Task: estimate the B3LYP-D4/C-PCM result for the first transition state in the aqueous cleavage of the Si-H bond of SiH(GeH3)2-H (a cluster model of SiGe) by F⁻ with NH4⁺ (3 further explicit waters, etchant at 1 mol/L, its parts already together, associative path; at this point: Si-F forms).
Answer: distance between the central Si and the leaving H 1.485 Å, imaginary frequency (absolute value) 111 cm⁻¹, forming Si–F bond distance 2.259 Å and attack angle relative to the bond to the leaving group 80 deg

Q: What does r2SCAN+rVV10 give for polar orthorhombic (Pca21) Hf0.5Zr0.5O2 with Be on 3.12% of the cation sites and compensating vacancies on 1.56% of the O sites (lattice-matched to the polar phase's (111) plane under -2% biaxial strain, own minimum-energy orientation, cation disorder from a single Zr16Hf15BeO63 SQS) (remark: not checked against measurements)?
A: The ΔE vs. polar Pca21 film is 0.0 meV per formula unit.